Ti$_{3}$Mo$_{3}$Al$_{2}$(10-10) surface (#155), 6.1 Å film by HSE06 hybrid DFT => computed band gap 0.00 eV
Ni$_{5}$Si$_{3}$ (#193) by HSE06 hybrid DFT => DOS within ~0.4 eV of E$_{F}$ 0.249 states/eV per atom